Formula	Symmetry	Case	Functional	Result
hexagonal Ru	P6₃/mmc	atomic F adsorbate on the (0001)-oriented surface, unreconstructed, with the B step (close-packed, with a triangular microfacet), on the vicinal (01-19) surface with terraces 10.5 Å wide on average, between A and B steps in turn, one F per 8.1 Å of step, with F in the terrace's middle, bonded to 1 Ru of the terrace	GGA-PBEsol	height relative to the unrelaxed terrace 1.89 Å; minimum F-Ru distance 1.93 Å
cubic Cu	Fm3̄m	Ag solute atom at the (111) surface, Ag adsorbed at a threefold hcp site on the terrace, one every 7.6 Å along the step direction, unreconstructed (332) vicinal with 11.7 Å wide terraces and close-packed type-B steps (triangular microfacets)	GGA-PBEsol	height relative to the unrelaxed terrace 2.01 Å; minimum Ag-Cu distance 2.53 Å